Calculations on the reaction of adsorbed TiBr with adsorbed H to give adsorbed Ti and adsorbed HBr on N/Ti-terminated TiN(100) with optB88-vdW//rev-vdW-DF2 (remark: the same calculation in rev-vdW-DF2 missed its lab check; freeing the products takes more than this barrier; no saddle, and the path may rise further; a reactant or product has no intact minimum) yield an energy of the proposed path's top above the separately adsorbed reactants of 2.18 eV.
Calculations on the reaction Al(C2H5)3F* + TiF3* → Al(C2H5)2F* + Ti(C2H5)F3* on the Al-terminated Al3Ti(110) surface with RPBE//rev-vdW-DF2 (remark: no saddle was found on the path) yield an energy of the proposed path's top above the separately adsorbed reactants of 0.34 eV.
Calculations on the reaction acac* + HI* → Hacac* + I* on Rh(111) (Hacac: acetylacetone (enol), acac: acetylacetonate) with rev-vdW-DF2 (remark: this method missed its lab check; no saddle, as the path falls straight to the products; the top lies below the separated reactants or products) yield an energy of the proposed path's top above the separately adsorbed reactants of -0.10 eV.
With rev-vdW-DF2, we obtain for the reaction TiI* + H* → Ti* + HI* on Si-terminated TiSi(210) (axes b < c < a) (remark: this method missed its lab check; probably too high; no saddle, and the path may rise further) an energy of the proposed path's top above the separately adsorbed reactants of 2.36 eV.